[r²SCAN] Ba1 In5 Y4 [P4/mmm]: average volume per atom = 28.5 A^3/atom
[r²SCAN] S3 Se1 Ta1 W1, substitutional P on the S site (site 1 of 3) in a sheet, site fraction 1/18: a = 3.305 Å, unit-cell parameter b = 5.739 Å, out-of-plane distance between the outermost atoms = 3.262 Å, average nearest-neighbor distance at the 3-coordinate dopant site = 2.417 Å, change in the in-plane area per atom = 0.278 %
[r²SCAN] (11-20)-oriented Co1 Ni2 Pd1 surface [P3m1], film thickness 6.4 Å: specific surface energy = 1.91 J/m2
[r²SCAN] HfTaPd6 [P63/mmc], neutral Pd-on-Hf antisite, 32-atom cell: density of electronic states g(E) within roughly 0.4 eV on either side of the Fermi level = 0.365 states/eV per atom
[r2SCAN+D3(BJ)-ATM] (11-20)-oriented Cd1 Mg1 S2 surface [R3m], film thickness 4.1 Å: specific surface energy = 0.57 J/m2
[r2SCAN+SOC] HfVGa [Imma]: density of electronic states g(E) within roughly 0.4 eV on either side of the Fermi level = 0.876 states/eV per atom
[r²SCAN] Ta3Al [Cmcm], (010) surface, 9.5 Å film: specific surface energy = 2.73 J/m2
[PBEsol] (0001)-oriented Rh3 Ta1 surface [R-3m], film thickness 4.4 Å: work function = 4.97 eV